DFT results

## OsSc3C4 (space group Immm, No. 71)
r2SCAN meta-GGA results
remark: not checked against measurements; the lattice has imaginary phonons at 295 K in one or more functionals
share of the Fermi surface area (open sheets): 95 %
share of the Fermi surface area (closed hole pockets): 5 %